ordered AlSb₀.₂₅P₀.₇₅ (P2₁) was studied in HISS, where its calculated VBM–CBM gap equals 1.50 eV.

CdAlAsSe (R3m) was studied in PBEsol, where its formation energy from the elements equals -0.49 eV/atom.

Mg₅CdO₆ (P6̄m2) was studied in LDA, where its atomic volume equals 11.8 Å3/atom.

Within HSE06, Co4CuAgAl2 (Cmmm) (+4.5% biaxial strain in the (001) plane) (remark: doubtful: the run may have ended in a false, metastable or unconverged electronic or spin state; without LO-TO splitting) is found to have a highest-frequency Γ mode without LO–TO splitting of 500 1/cm.

Within r2SCAN, K₂Na₄BiAs (Pmm2) (remark: doubtful: the gap is so narrow that the bands may be inverted) is found to have an electron effective mass of 0.08 mₑ.

Within LDA+U, ZnLi2SiS4 (Pmn21) is found to have an electron effective mass of 0.30 mₑ.

Within HSE06, ordered Ba₀.₅Ca₀.₅ZnAg (P3̄m1) is found to have a lowest optical phonon frequency at Γ (imaginary shown as negative) of 57.25 1/cm.

SnSTe (I2₁2₁2₁) was studied in PBEsol (remark: without LO-TO splitting), where its highest-frequency Γ mode without LO–TO splitting equals 313 1/cm.